DFT results

Q: What does RPBE//rev-vdW-DF2 give for CH3 adsorbed on the (10-15) face of ruthenium already covered with 1.8 cyclopentadienyl ligands per square nanometer (periodic surface cell of 1.69 square nanometres) (remark: the same calculation in rev-vdW-DF2 missed its lab check on clean surfaces)?
A: The adsorption energy (negative if bound) is -2.00 eV.